Simulation summary

optB88-vdW//r2SCAN+rVV10 gives bis(cyclopentadienyl)ruthenium adsorbed on dried amorphous SiO2 with 1.4 × 10¹⁴ free OH/cm² and strained, exposed surface Si (1.45 nm² cell) (remark: not checked against measurements; one patch of a glass that a learned potential made; the slab has a lower form) a molecular adsorption energy (negative if bound) of -0.94 eV.
transition-state theory on optB88-vdW//r2SCAN+rVV10 gives the reaction Ru(tmm)(CO)3 → Ru(tmm)(CO)2* + CO (Ru(tmm)(CO)3 = tricarbonyl(trimethylenemethane)ruthenium) at a full inhibitor layer of butanethiol (bound by BuSH + F* → C4H9S* + HF; 4.2 per nm²), less one molecule per cell, on a-HfO2 surface covered with fluorine at 6.7 atoms/nm² (1.19 nm² cell, gas at 10 Pa) (remark: not checked against measurements; one patch of a glass that a learned potential made; the slab has a lower form; with estimated vibrations) a log10 of the net rate per site in s⁻¹, ignoring competing reactions (150 °C) of -11.8, a log10 of the net rate per site in s⁻¹, ignoring competing reactions (250 °C) of -9.7 and a log10 of the net rate per site in s⁻¹, ignoring competing reactions (350 °C) of -8.3.
transition-state theory on rev-vdW-DF2//r2SCAN+rVV10 predicts that the reaction Mo(cht)(CO)3 → C10H7MoO3* + H* (by C-H scission, on the surface's metal atoms; Mo(cht)(CO)3 = tricarbonyl(cycloheptatriene)molybdenum) at a full inhibitor layer of 3-hexyne (bound by hexyne → C6H9* + ½ H2; 2.8 per nm²) on TiN (100), bare (1.78 nm² cell, gas at 10 Pa) (remark: not checked against measurements; a product has no bond to the surface, and might desorb; with estimated vibrations) has a log10 of the reverse rate constant in s⁻¹ (250 °C) of -0.7.
transition-state theory on optB88-vdW//r2SCAN+rVV10 predicts that the reaction SiH(NMe2)3 → SiH(NMe2)2* + NMe2* (SiH(NMe2)3 = tris(dimethylamino)silane) at a full inhibitor layer of butanethiol (bound by BuSH → C4H9S* + ½ H2; 6.1 per nm²), less one molecule per cell, on bare W(110) (1.48 nm² cell, gas at 10 Pa) (remark: not checked against measurements; from a constrained structure, not a true saddle; the inhibitors move aside, over an unknown barrier; the reference layer relaxed to a lower form; with estimated vibrations) has a log10 of the rate constant of the reaction from the adsorbed state in s⁻¹ (250 °C) of -38.0.
rev-vdW-DF2//r2SCAN+rVV10 predicts that the reaction HfCp(NMe2)3 → Hf(C5H5)(NMe2)2* + NMe2* (HfCp(NMe2)3 = (cyclopentadienyl)tris(dimethylamido)hafnium) at a full inhibitor layer of octylphosphonic acid (bound by OctPO3H2 → PC8H18O3* + ½ H2; 5.7 per nm²), less one molecule per cell, on bare ruthenium(0001) (1.57 nm² cell) (remark: not checked against measurements; a surface atom is drawn up, over an unknown barrier; from a constrained structure, not a true saddle; the reference layer relaxed to a lower form) has a transition-state energy (relative to the separated reactants) of 7.55 eV, an activation barrier (from the adsorbed state) of 8.21 eV and a shift of the transition-state energy by the inhibitor (inhibited less uninhibited surface, each at its best site) of 9.32 eV.